{"compound": "BaMgSe2O8", "space_group": "#148", "method": "PBEsol", "formation energy [eV per atom]": -1.63}
{"compound": "ordered AlP0.6As0.4", "space_group": "#8", "method": "PET-OMat-S (machine-learned potential)", "formation energy [eV per atom]": -0.56}
{"compound": "Cu2Ni5", "space_group": "C2/m", "method": "BEEF-vdW", "remark": "doubtful: it includes the strain energy of another functional's geometry", "formation energy [eV per atom]": 0.05}
{"compound": "Ag4CoIr3Te8", "space_group": "#166", "method": "PBEsol", "formation energy [eV per atom]": -0.03}
{"compound": "Pd2Cd5In", "space_group": "#156", "method": "PBEsol", "formation energy [eV per atom]": -0.26}
{"compound": "InSbSe2", "space_group": "#166", "method": "PBEsol", "formation energy [eV per atom]": -0.30}
{"compound": "MnZnCr3AlSe8", "space_group": "#160", "method": "MACE-MPA-0 (machine-learned potential)", "formation energy [eV per atom]": -0.62}
{"compound": "ordered InAs0.2Sb0.8", "space_group": "#8", "method": "r2SCAN+D3(BJ)-ATM", "remark": "doubtful: it includes the strain energy of another functional's geometry", "formation energy [eV per atom]": -0.24}
{"compound": "ordered In0.2Ga0.2Al0.6As", "space_group": "#8", "method": "PBEsol", "formation energy [eV per atom]": -0.36}
{"compound": "bismuth indate", "space_group": "#62", "method": "r2SCAN+rVV10", "formation energy [eV per atom]": -1.60}
{"compound": "Al4GaNP4", "space_group": "#44", "method": "PET-MAD-S 1.6 (machine-learned potential)", "formation energy [eV per atom]": -0.68}
{"compound": "Au5Ag4Zn", "space_group": "P4/mmm", "method": "SevenNet-0 (machine-learned potential)", "formation energy [eV per atom]": -0.10}
{"compound": "TeS", "space_group": "#5", "method": "rVV10", "remark": "doubtful: it relaxed to a cell whose proportions differ from the given one's by over 8%", "formation energy [eV per atom]": -0.05}
{"compound": "Mo2NbVSe8", "space_group": "#25", "method": "MACE-MPA-0 (machine-learned potential)", "remark": "doubtful: it includes the strain energy of another functional's geometry", "formation energy [eV per atom]": -0.70}
{"compound": "Zr3Re8Al", "space_group": "#156", "method": "OFR2", "remark": "doubtful: it includes the strain energy of another functional's geometry", "formation energy [eV per atom]": -0.29}
{"compound": "TiTaNbMo6", "space_group": "#42", "method": "SevenNet-0 (machine-learned potential)", "formation energy [eV per atom]": -0.19}
{"compound": "TaNi5", "space_group": "#65", "method": "r2SCAN", "formation energy [eV per atom]": -0.20}
{"compound": "Sr2Sn2SeS3", "space_group": "Cm", "method": "AM05", "remark": "doubtful: it includes the strain energy of another functional's geometry", "formation energy [eV per atom]": -1.37}
{"compound": "Ga2Al2NP3", "space_group": "#160", "method": "PBEsol", "formation energy [eV per atom]": -0.48}
{"compound": "RuCuZn2", "space_group": "#166", "method": "PBEsol", "formation energy [eV per atom]": 0.01}
{"compound": "Li2RaGeTeSe3", "space_group": "#8", "method": "PET-MAD-S 1.6 (machine-learned potential)", "formation energy [eV per atom]": -1.18}
{"compound": "ordered Mo0.5W1.5Ru5Cu", "space_group": "#44", "method": "HSE06", "formation energy [eV per atom]": 0.01}
{"compound": "ZrTaAlC", "space_group": "#44", "method": "r2SCAN+D3(BJ)-ATM+SOC", "remark": "doubtful: it includes the strain energy of another functional's geometry", "formation energy [eV per atom]": -0.71}
{"compound": "Ti8FeCoRh2", "space_group": "#139", "method": "SOGGA11", "formation energy [eV per atom]": -0.44}
{"compound": "NiCu3", "space_group": "#123", "method": "PET-OMat-S (machine-learned potential)", "formation energy [eV per atom]": 0.01}
{"compound": "Cu2HgSiSe2Te2", "space_group": "Fmm2", "method": "MS0", "remark": "doubtful: it includes the strain energy of another functional's geometry", "formation energy [eV per atom]": -0.17}
{"compound": "YAsS", "space_group": "#62", "method": "r2SCAN", "formation energy [eV per atom]": -1.82}
{"compound": "CsNaPo", "space_group": "P4/nmm", "method": "HSE06", "formation energy [eV per atom]": -1.04}
{"compound": "PoHgSe2", "space_group": "#12", "system": "free-standing 2D crystal, thickness 1 layer", "method": "rVV10", "formation energy [eV per atom]": 0.13}
{"compound": "NbMoS3Se", "space_group": "#8", "method": "TM", "remark": "doubtful: it includes the strain energy of another functional's geometry", "formation energy [eV per atom]": -1.01}
{"compound": "Na2Li2ZrS4", "space_group": "#12", "method": "AM05", "remark": "doubtful: it includes the strain energy of another functional's geometry", "formation energy [eV per atom]": -1.38}
{"compound": "Au3Cu8", "space_group": "#12", "method": "r2SCAN+SOC", "remark": "doubtful: it includes the strain energy of another functional's geometry", "formation energy [eV per atom]": -0.05}